First-principles data

According to DFT-r2SCAN, a Ge_{Al} center in Nb4AlC2P (P-6m2, #187) (1/4 substitution) has a density of states within about 0.4 eV of the Fermi energy of 0.376 states/eV per atom.
At the DFT-r2SCAN level, Ti6WIr5 (Cmmm, #65) shows an average volume per atom of 15 Å3/atom.
At the r2SCAN+SOC level, Ti substituting for Sc in ScZr3Co8 (R3m) (1 in 4) (remark: doubtful: it includes the strain energy of another functional's geometry) shows an energy of substitution of 0.1 eV.
According to DFT-r2SCAN, the (11-20) surface of Cr2HfVN4 (R3m) (7.6 Å film) (remark: doubtful) has a mean nearest-neighbor separation of 2.001 angstrom, a slab thickness d between the centres of the outermost atoms of 6.311 angstrom and a shortest interatomic distance of 1.856 angstrom.
At the rVV10 level, a neutral V_{Sn} center (site 1 of 3) in HfSn3S8 (Pm, #6) (24-site supercell, all Δμ = 0 relative to the elemental phases) shows a formation energy E_f of 3.9 eV.
According to DFT-r2SCAN, the (100) ScSeS surface (P-1, #2) (slab thickness = 14.9 Å) has a surface energy per unit area of 0.7 J/m2.
According to DFT-HSE06, the (110) Ba2Zn surface (I4/mmm, #139) (slab thickness = 8.6 Å) has a work function Φ of 2.5 eV.
According to PBEsol+DMFT, Ti3CAsN (P-3m1, #164) has a largest lasting magnetic moment of any d shell in the paramagnetic regime of 0.081 Bohr magnetons and a maximum equal-time d-shell moment of 1.550 Bohr magnetons.
At the DFT-r2SCAN level, CaLa2Ir (R-3m) shows a min. optical phonon freq. at Γ (imag. as negative) of 45.05 cm^-1.
According to PBEsol+DMFT, N substituting for O (next to 2 Ti and 1 W) in WTiO4 (I-4m2) (5% N) has a largest lasting magnetic moment of any d shell in the paramagnetic regime of 0.041 Bohr magnetons and a maximum equal-time d-shell moment of 1.268 Bohr magnetons.
According to DFT-PBEsol, the (100) Fe2Pd8Ag surface (C2/m, #12) (slab thickness = 6.6 Å) (remark: doubtful: the result may have an error that comes from the set-up or the analysis) has a largest local spin magnetic moment μ_spin of 3.396 Bohr magnetons.
At the DFT-r2SCAN level, a Bi_{Pb} center (6-fold site) in minium (Pb3O4) (1/12 substitution) shows a lattice constant a of 8.936 angstrom, a c-axis length of 6.668 angstrom, a ⟨d⟩ from the doped site to its 6 NNs of 2.247 angstrom and a relative change in volume per atom of 1.337 %.
According to DFT-PBEsol, Hf substituting for Nb (15-fold site) in Nb4Cu3 (Cmmm) (1 in 16) has a density of states within about 0.4 eV of the Fermi energy of 0.882 states/eV per atom.
At the DFT-HSE06 level, a neutral V_{Hf} center in HfPt6Ag (P4/mmm, #123) (32-site supercell, all Δμ = 0 relative to the elemental phases) (remark: doubtful: it includes the strain energy of another functional's geometry) shows a formation energy E_f of 6.5 eV.
According to DFT-PBEsol, Mo substituting for Fe (site 2 of 3) in Fe4Co3NiB4 (Amm2) (1 in 12) has a lattice constant a of 7.040 angstrom, a cell parameter along the b axis of 4.188 angstrom, a c-axis length of 7.022 angstrom, a ⟨d⟩ from the doped site to its 15 NNs of 2.498 angstrom and a relative change in volume per atom of 1.546 %.
At the optB88-vdW level, Li6Be3Si2Ge (Imm2, #44) shows an E_form of -0.2 eV/atom.
At the DFT-PBEsol level, VMo5 (Cmmm, #65) shows an average volume per atom of 15 Å3/atom.
At the PET-OMat-S (machine-learned potential) level, the (110) W5Mo3 surface (P4/mmm, #123) (slab thickness = 6.7 Å) shows a surface energy per unit area of 3.1 J/m2.
At the DFT-r2SCAN level, ZnO2 (Pa-3) shows an E_form of -0.9 eV/atom. Experiment gives ZnO2 (Pa-3) a formation enthalpy of -300 kJ/mol, or -1.04 eV/atom.
According to DFT-r2SCAN, Ga substituting for Mn in MnIn2GeO6 (R3) (1 in 4) has a lattice constant a of 5.315 angstrom, a c-axis length of 14.04 angstrom, a ⟨d⟩ from the doped site to its 3 NNs of 1.921 angstrom and a relative change in volume per atom of -0.113 %.
At the DFT-PBEsol level, a Ni_{Al} center in Ta2AlC MAX phase (P63/mmc, #194) (1/8 substitution) shows an energy of substitution of 1.1 eV.
According to HSE12s, the (010) Bi2Te2Se surface (P21/m, #11) (slab thickness = 8.7 Å) (remark: doubtful: the cells may differ in a second way, such as a distortion that only some of them made, so their differences needn't come from the stated change) has an IP of 5.8 eV.
According to HSE12, Hf6PtAl2 (P-62m, #189) has a density of states within about 0.4 eV of the Fermi energy of 0.517 states/eV per atom.
At the vdW-DF2 level, the (11-20) surface of BaSrZn2SiSn (P3m1) (4.4 Å film) (remark: doubtful: it includes the strain energy of another functional's geometry) shows a surface energy per unit area of 0.7 J/m2.